{"compound": "adsorbed cyclo[CH(SiH3)CHCHCHCH] on C54-phase TiSi2(111) (Si termination)", "method": "rev-vdW-DF2", "remark": "this method missed its lab check; some starts fell apart, so it may be short-lived", "adsorbate binding energy (negative = attractive) [eV]": -0.65, "ΔEf (vs. SiH4(g), CH4(g), H2(g)) [eV]": 5.35}
{"compound": "polar o-Hf0.5Zr0.5O2 co-doped on the cation sublattice with Al (6.25%) and W (3.12%)", "system": "fully relaxed Zr15Hf14Al2WO64 supercell, one special quasi-random structure", "method": "DFT-PBEsol", "remark": "not checked against measurements", "cell length a [angstrom]": 5.248, "lattice constant b [angstrom]": 5.001, "cell length c [angstrom]": 5.037}
{"compound": "extra Al atom in hydrogenated amorphous silicon carbide (SiC:H) with 42% H", "system": "charge state q = 0, lowest-energy site per supercell, averaged over supercells", "method": "DFT (r2SCAN)", "remark": "not checked against measurements; the glass is a bond-switching model", "solution energy relative to bulk Al [eV]": 1.30, "solution energy relative to a free aluminum atom [eV]": -2.29}
{"compound": "(101)-oriented α-cristobalite SiO2 with a single-silanol surface concentration of 4.9 × 10¹⁴ cm⁻²", "system": "N atom (in C12H31MoN4; bonded to C and Mo) of the adsorbed product of the step O-H* + Mo(NtBu)2(NMe2)2 → O-Mo(NtBu)(NHtBu)(NMe2)2*, at a coverage of 0.61/nm²", "method": "r2SCAN+rVV10", "remark": "the product may have lower forms", "nitrogen–carbon bond length [angstrom]": 1.44, "nitrogen–molybdenum bond length [angstrom]": 1.75, "vertical distance above the highest heavy atom of the adsorbate-free surface [angstrom]": 3.9}